DFT results

## Re2Al3Si in P4mm
GGA-PBEsol results
formation energy: -0.36 eV atom⁻¹

## Ba8HfSn7O24 in P4/mmm
r²SCAN results
formation energy: -2.62 eV atom⁻¹

## ZrNb in P4/mmm
r²SCAN results
formation energy: 0.06 eV atom⁻¹

## YRh3C in Pm-3m
r²SCAN results
formation energy: -0.54 eV atom⁻¹

## scheelite-type NaTcO4 in I41/a
r²SCAN+rVV10 results
formation energy: -1.79 eV atom⁻¹

## NaReO4 in I41/a
r²SCAN results
formation energy: -1.98 eV atom⁻¹
experiment: formation enthalpy -249.4 kcal/mol (298 K)

## C15 KBi2
r²SCAN+rVV10 results
formation energy: -0.36 eV atom⁻¹

## TaW4 in I4/m
r²SCAN results
formation energy: -0.08 eV atom⁻¹

## TcOs3Pt2Be2 in P4mm
r²SCAN results
formation energy: -0.30 eV atom⁻¹

## Mg2PdIn2 in P4/mmm
r²SCAN+rVV10 results
formation energy: -0.35 eV atom⁻¹

## La4Ac2TlIn in I4/mmm
r²SCAN+rVV10 results
formation energy: -0.31 eV atom⁻¹

## Y2MgTe2 in P4/nmm
GGA-PBEsol results
formation energy: -1.05 eV atom⁻¹